DFT results

Compound, Space group, Case, Functional, Remark, Energy of substitution [eV]
Mg3Zn3S2Te4, P1, "Cu substituting for Mg (next to 2 S and 2 Te), 1 in 9", r²SCAN+D3(BJ)-ATM, doubtful: it includes the strain energy of another functional's geometry, 2.81
Mn₂CoPtNi₂Al₂, P4̄m2, "substitutional molybdenum on the manganese site, 1/8 substitution", SevenNet-l3i5 (machine-learned potential), -, 0.99
Al₆PAs₄Sb, Pm, "substitutional tellurium on the antimony site, 1/4 substitution", r2SCAN, doubtful, 0.28
Rh₃Al, I4/mmm, "substitutional lead on the aluminum site, 1/8 substitution", HSE06, -, 2.38